Calculated properties

[PBEsol ΔSCF on r²SCAN+rVV10 geometries] fluorinated monoclinic HfO2(001), with 7.6 bridging F per nm², C atom (bonded to O and 2 C, and to O of the surface) of intact adsorbed hexafluoroacetylacetone (enol), coverage 0.95 per nm² (remark: not checked against measurements; one of several forms of this termination; the surface is metastable, as it has a lower form; at best metastable, as a reacted form is lower): C 1s BE shift from the C site in an isolated Hhfac molecule coordinated to O and 2 C (adjacent non-hydrogen atoms at 1.31, 1.36 and 1.52 Å) = 0.34 eV
[PBEsol ΔSCF on r²SCAN+rVV10 geometries] non-crystalline SiO2 carrying 4.1 OH per nm² of surface, C atom (in C7H9O2Si; bonded to H and 2 C; one of 5 alike) of the adsorbed product of the step O-SiPh(OMe)2* + H2O → O-SiPh(OH)(OMe)* + MeOH (earlier: SiPh(OMe)3 binds at O-H and loses OMe as MeOH), coverage 0.69 per nm² (remark: not checked against measurements; one small patch, and a learned potential made the glass; the surface is metastable, as it has a lower form; the product may have lower forms): core-level C 1s binding-energy shift (relative to C bonded to H and 2 C in gaseous SiPh(OMe)3, a mean over 2 such atoms) = -0.38 eV